First-principles data

monoclinic CS<sub>2</sub>SeY<sub>4</sub> [P2/m], P<sub>Se</sub>, doped with 25% phosphorus by DFT-HSE06 => mean density of states in a window of roughly ±0.4 eV centred on E<sub>F</sub> 0.232 states/eV per atom
CrRu3 [P-6m2], W substituting for Cr, 1 in 9 by r²SCAN+rVV10 => mean density of states in a window of roughly ±0.4 eV centred on E<sub>F</sub> 0.983 states/eV per atom
Zr3AlC2 MAX phase [P63/mmc], Ta substituting for Zr (3-fold site), 1 in 24 by DFT-PBEsol => mean density of states in a window of roughly ±0.4 eV centred on E<sub>F</sub> 0.300 states/eV per atom
Ag2ZnGeTe4 [I-42m] by DFT (LDA) => mean density of states in a window of roughly ±0.4 eV centred on E<sub>F</sub> 0.227 states/eV per atom